Computed values

O'-form diphosphorus pentoxide by r2SCAN+rVV10 => vibrational Helmholtz free energy at 50 K 107 meV/atom, vibrational Helmholtz free energy at 100 K 106 meV/atom, vibrational Helmholtz free energy at 200 K 100 meV/atom, vibrational Helmholtz free energy at 298 K 89 meV/atom, vibrational Helmholtz free energy at 600 K 25 meV/atom, vibrational Helmholtz free energy at 1000 K -108 meV/atom
tetragonal Ag2ScInS4 (I-4) by DFT-r2SCAN => largest electro-optic tensor element rij 6.81 pm/V, maximum electro-optic figure of merit n³r 100 pm/V, maximum electro-optic figure of merit n³r/ε (ε along the field) 11.0 pm/V